compound  symmetry  functional  unsigned on-site spin magnetic moment (Eu, w/ SOC) [Bohr magnetons]  spin contribution to the total magnetic moment with SOC [μB per formula unit]
Eu$_2$H$_5$Ir  I4mm, no. 107  DFT (r2SCAN)  6.72  13.96